DFT results

alpha-quartz SiO2 (P3221), Pb on Si's site, charge -1, spin 1/2, about C1 symmetry, nucleus: Pb with 4 O at 2.10 to 2.18 Å, part of the defect and with the most spin by DD-PBE0 on HSE06 geometries (remark: the isotropic part lacks core polarization) => isotropic ²⁰⁷Pb hyperfine coupling a 34750 MHz, b for ²⁰⁷Pb (A∥ = a + 2b) 85.3 MHz